Simulation summary

HISS predicts that neutral antisite cobalt on the gold sublattice (Co_Au) in Sc5Co2Au in Fmmm (32 atoms/cell) has a DOS within ~0.4 eV of E_F of 0.573 states/eV per atom.
DFT (r2SCAN) gives a neutral vacancy on the cobalt sublattice (V_Co) in TiRhCo4 in F-43m (24 atoms/cell) (remark: doubtful) a DOS within ~0.4 eV of E_F of 0.940 states/eV per atom, a spin polarisation in the vicinity of the Fermi level of -55.78 %, a M_tot per cell of 25 Bohr magnetons and a highest spin magnetic moment among all atomic sites of 1.845 Bohr magnetons.
DFT (PBEsol) predicts that beryllium at the silicon position (Be_Si) in Co2AlSi2 in P-3m1 (doped with 16.7% beryllium) has a DOS within ~0.4 eV of E_F of 0.527 states/eV per atom.
DFT (PBEsol) predicts that tin at the palladium position (Sn_Pd) (4-fold site) in Pd2Si in P31m (1 in every 18 substituted) has a DOS within ~0.4 eV of E_F of 0.253 states/eV per atom.
HISS predicts that RuCoNi2Si8 in Fmmm has a DOS within ~0.4 eV of E_F of 0.194 states/eV per atom.
hybrid DFT (HSE06) predicts that lead at the tin position (Pb_Sn) (11-fold site) in Pd2Sn in P-62m (doped with 16.7% lead) has a DOS within ~0.4 eV of E_F of 0.230 states/eV per atom.
GFN1-xTB (tight binding) gives WTiMo2S8 in Imm2 a DOS within ~0.4 eV of E_F of 0.318 states/eV per atom.
r2SCAN+SOC predicts that Hf substituting for Zr (14-fold site) in Zr3AlN in Cmcm (8.33% Hf) has a DOS within ~0.4 eV of E_F of 0.542 states/eV per atom.
DFT (r2SCAN) gives neutral interstitial nitrogen (N_i) in Ta2Nb2VN5 in P-6m2 (40 atoms/cell) a DOS within ~0.4 eV of E_F of 0.145 states/eV per atom.
DFT (PBEsol) gives TaRhNi4 in F-43m a DOS within ~0.4 eV of E_F of 1.139 states/eV per atom.
DFT (PBEsol) gives a neutral vacancy on the platinum sublattice (V_Pt) in LiPtIn2 in Fm-3m (32 atoms/cell) a DOS within ~0.4 eV of E_F of 0.253 states/eV per atom.
vdW-DF3-opt2 gives IrCuZn6 in Pmm2 a DOS within ~0.4 eV of E_F of 0.297 states/eV per atom.
DFT (PBEsol) predicts that Cu4In2SnBi in Pmm2 has a DOS within ~0.4 eV of E_F of 0.319 states/eV per atom, an arithmetic mean of the Voigt and Reuss shear moduli of 35.85 GPa, an aggregate Young's modulus Y (VRH) of 94.63 GPa, a Γ-point frequency of the computational cell's topmost phonon branch of 231.3 cm-1, an energy relative to the composition-weighted average of Cu4Sn3Bi and Cu4In3Bi in their Pmm2 forms of -15.38 meV per atom and a Poisson's ratio ν_H in the Hill approximation of 0.320.
hybrid DFT (HSE06) gives Se substituting for N in Hf3Zn3N in Fd-3m (1 in 4) a DOS within ~0.4 eV of E_F of 0.462 states/eV per atom.
r2SCAN+D3(BJ)-ATM gives a neutral vacancy on the tellurium sublattice (V_Te) (site 3 of 4) in Hf4ZrSe6Te4 in P3m1 (45 atoms/cell) a DOS within ~0.4 eV of E_F of 0.272 states/eV per atom.
v2-sregTM gives Nb7Ir6 in R-3m a DOS within ~0.4 eV of E_F of 0.854 states/eV per atom.
DFT (PBEsol) gives Co12Cu3Pd in P-6m2 a DOS within ~0.4 eV of E_F of 0.972 states/eV per atom, a spin polarisation in the vicinity of the Fermi level of -52.22 %, a highest spin magnetic moment among all atomic sites of 1.562 Bohr magnetons and an energy relative to the composition-weighted average of Co3Cu and Co3Pd in their P-6m2 forms of -11.58 meV per atom.
SOGGA gives Ru substituting for Zn in Ti2ZnN in P63/mmc (1 in 8) a DOS within ~0.4 eV of E_F of 0.632 states/eV per atom.
hybrid DFT (HSE06) gives a neutral vacancy on the cesium sublattice (V_Cs) in Cs2NbBr2I4 in I4/mmm (36 atoms/cell) a DOS within ~0.4 eV of E_F of 0.358 states/eV per atom.
DFT (PBEsol) predicts that CuPt7Au in Imm2 has a DOS within ~0.4 eV of E_F of 1.204 states/eV per atom and an energy relative to the composition-weighted average of Pt8Au and Cu8Au in their Immm forms of -33.27 meV per atom.
HISS gives a neutral Sn-on-Pt antisite (site 3 of 3) in Sr2Pt4Ga3Sn in P-4m2 (30-atom cell) a DOS within ~0.4 eV of E_F of 0.320 states/eV per atom.
r2SCAN+SOC predicts that neutral antisite scandium on the indium sublattice (Sc_In) (12-fold site) in ScAuIn5 in P4/mmm (28 atoms/cell) has a DOS within ~0.4 eV of E_F of 0.438 states/eV per atom.
SOGGA gives a neutral vacancy on the barium sublattice (V_Ba) in BaSrPdAg in F-43m (32 atoms/cell) a DOS within ~0.4 eV of E_F of 0.454 states/eV per atom.
r2SCAN+D3(BJ) gives sulfur at the selenium position (S_Se) (6-fold site) in As8Se3 in R-3m (1 in every 12 substituted) a DOS within ~0.4 eV of E_F of 0.102 states/eV per atom.